Computed values

trigonal Sc₃In₃Al₂N₈ (space group P3m1), Co replacing Al (site 2 of 2), 1 in 4 | DD-r2SCANH | net μ_spin per cell: 4 μ_B | largest atomic spin magnetic moment: 2.949 μ_B
monoclinic Ag₁₀Te₄SeS (space group C2) | WC (remark: doubtful: it includes the strain energy of another functional's geometry) | formation energy per atom: 0.1 eV/atom
monoclinic Sc₆SiTe₅ (space group C2/m) | SevenNet-0 (machine-learned potential) | V/N: 25 A^3/atom
hexagonal CaCo₆As₄ (space group P6̄m2), Ir replacing Co (11-fold site), 1 in 18 | r2SCAN+rVV10 | density of electronic states g(E) within roughly 0.4 eV on either side of the Fermi level: 0.647 states/eV per atom